{"compound": "InGaZnO4 (amorphous, quench rate = 270 K/ps)", "system": "O atom (bonded to 2 In and 1 Zn; to 2 In and 2 Zn without the defect; 3.03 Å from the defect) at an O vacancy holding one H (charge -1; as H on metal; the missing O was bonded to 1 In, 1 Ga and 2 Zn; nearest metals Zn at 1.8 Å, In at 2.0 Å, Ga at 2.2 Å, Zn at 2.3 Å and In at 3.4 Å)", "method": "r2SCAN", "remark": "such values missed their lab check; a learned potential made the glass; it may ionize in a larger cell; metals trap two of the electrons, and in HSE06 such forms are almost never as stable as charge +1; includes a lasting rearrangement of the glass", "quadrupole coupling C_Q of ¹⁷O [MHz]": 4.16, "field-gradient asymmetry η": 0.61}
{"compound": "amorphous indium gallium zinc oxide with an atomic ratio of In:Ga:Zn = 2:2:1", "system": "O atom (bonded to 3 Ga at 1.82 to 1.91 Å), defect-free quenched configuration #2", "method": "r2SCAN", "remark": "such values missed their lab check; a learned potential made the glass", "quadrupole coupling C_Q of ¹⁷O [MHz]": 5.90, "field-gradient asymmetry η": 0.51}
{"compound": "amorphous indium gallium zinc oxide with an atomic ratio of In:Ga:Zn = 2:1:1", "system": "O atom (bonded to 2 In and 1 Ga; 2.99 Å from the defect) at an O vacancy (charge +2; the missing O was bonded to 3 In and 1 Zn; nearest metals In at 2.1 Å, In at 2.4 Å, Zn at 2.5 Å, In at 2.8 Å and Zn at 3.1 Å)", "method": "r2SCAN", "remark": "such values missed their lab check; a learned potential made the glass; includes a lasting rearrangement of the glass", "quadrupole coupling C_Q of ¹⁷O [MHz]": 4.85, "field-gradient asymmetry η": 0.28}
{"compound": "amorphous indium gallium zinc oxide with an atomic ratio of In:Ga:Zn = 1:3:2", "system": "O atom (bonded to 3 Ga at 1.85 to 1.94 Å), defect-free quenched configuration #1", "method": "r2SCAN", "remark": "such values missed their lab check; a learned potential made the glass", "quadrupole coupling C_Q of ¹⁷O [MHz]": 5.15, "field-gradient asymmetry η": 0.29}